First-principles data

1. Sn$_2$Cd$_2$Se$_3$Te (No. 12), at p = 0.5 GPa: r²SCAN computed band-gap energy 0.00 eV